First-principles data

S in C2/c by HSE06 => calculated band gap 2.69 eV [experimental value: S (orthorhombic, Fddd): band gap = 2.6 eV]
BiRh3S6 in R-3m by r2SCAN+rVV10 => formation energy -0.40 eV/atom
SrCoMoN3 in P2_1 by r2SCAN+rVV10 => magnetic moment 0.00 μB/atom
LaWO5 in Cmcm by r2SCAN+rVV10 => volume 13.1 Å³/atom